First-principles data

rhombohedral Pd5In in R32, neutral In monovacancy, 24-atom host supercell, Pd-rich regime; r2SCAN+SOC (remark: doubtful: it includes the strain energy of another functional's geometry); formation energy: 1.6 eV
rhombohedral Sc4Pt2PdAg in R-3m, neutral Sc on the Ag site, 32-atom cell, chemical potentials of the pure elements; r²SCAN; formation energy: 1.2 eV
Sr3Ag2Zn2P4 in P-3m1, neutral P vacancy (4-fold site), 33-atom cell, from the pure elements; MACE-MPA-0 (machine-learned potential); formation energy: 2.5 eV
orthorhombic ScIn2AlN4 in Amm2, neutral In self-interstitial, 32-atom cell, chemical potentials of the pure elements; HSE (remark: doubtful: it includes the strain energy of another functional's geometry); formation energy: 5.7 eV